crystal  symmetry  case  theory  lowest ω_opt(Γ) (< 0 if imaginary) [cm^-1]
Lu2GaAlO6  R3, no. 146  -  PBE  121.5
TaTiGeSi3  C2, no. 5  -  PET-MAD-S 1.6 (machine-learned potential)  136.4
WSeTe  -  sheet, strained -1% along both in-plane axes  PBEsol  139.8
Rb2PdTe2  Immm  +3% biaxial strain in the (001) plane, other dimensions held  LDA  42.41
SrPbCl4  P4/nmm  -  vdW-DF-C09  -53.81
InAl2Sb3  P3m1, no. 156  -0.5% [0001] uniaxial strain  PBEsol  35.13
GeBi2Te4  -  sheet  PBEsol  29.48
CrCoAs  P4/nmm, no. 129  -  PET-OMat-S (machine-learned potential)  116.9